DFT results

Be3Zn2CdSe3Te3 in Cm / r²SCAN / mean distance between the beryllium site and the 4 closest atoms: 2.424 angstrom
monoclinic BeHgZn2S3Se in Cm / HSE / mean distance between the beryllium site and the 4 closest atoms: 2.224 angstrom